Formula  Space group  experimental value  Functional  Result
Lu2Te5O13  P-1  -  r2SCAN+rVV10  elastic constant (C44) 25.5 GPa; elastic constant (C55) 40.8 GPa; elastic constant (C66) 28.3 GPa; elastic constant (C14) 8.3 GPa; elastic constant (C15) -2.7 GPa; elastic constant (C16) -0.4 GPa
K₂Ti(OH)₆  No. 148  -  r2SCAN+rVV10 shifted to the HSE06 gap  refractive index at long wavelengths 1.64; electronic permittivity 2.69; refractive index at 589 nm 1.66; birefringence at long wavelengths 0.036; birefringence at 589 nm 0.034; Abbe number 34
Ca₂Fe₂O₅  No. 46  Ca2Fe2O5 (Pnma): density = 4.02 g/cm³ (single crystal, X-ray density, X-ray diffraction)  r2SCAN+U  energy above hull 0.0 meV/atom; density 4.04 g/cm³
Ti2NiRh5  Pbam  -  r²SCAN  mean interband ε2 from 800 to 2500 nm 45
TlCd₃(CO₃)₄  No. 155  -  HSE06  calculated band gap 1.12 eV
Yb2In3Ga  P3m1  -  r²SCAN  wavelength (dip in reflectance) 410 nm; reflectance (dip in reflectance) 59 %
Co2P3O10  C2/c  -  r2SCAN+U  elastic constant (C11) 79.2 GPa; elastic constant (C12) 31.3 GPa; elastic constant (C13) 51.6 GPa; elastic constant (C22) 88.6 GPa; elastic constant (C23) 35.0 GPa; elastic constant (C33) 87.9 GPa
C₃₀H₂₀Cu₄N₂O₁₆  No. 2  -  r2SCAN+rVV10  calculated least direct gap 1.45 eV